First-principles data

With LDA, we obtain for SnNi3 (space group Pmmn) (remark: doubtful) a near-Fermi-level density of states (DOS, window half-width ≈ 0.2 eV) of 0.639 states/eV per atom.
With AM05, we obtain for Zn substituting for Pt in cubic Laves phase Pt2Ca (1/16 substitution) a near-Fermi-level density of states (DOS, window half-width ≈ 0.4 eV) of 0.550 states/eV per atom.
Calculations on a (11-20) slab of VB2 (vanadium diboride) (thickness ≈ 8 Å) with LDA yield a work function φ of 5.5 eV.
With PBE0@PBE, we obtain for the (11-20) surface of ordered Rb0.5K0.5Cl (space group R-3m) (thickness t = 9.0 Å) a computed energy band gap of 6.3 eV.